Simulation summary

With HSE, we obtain for L12 Pt<sub>3</sub>Sn an average DOS within approximately ±0.2 eV of the Fermi level of 0.230 states/eV per atom and an average Fermi velocity of 3.618 10⁵ m/s.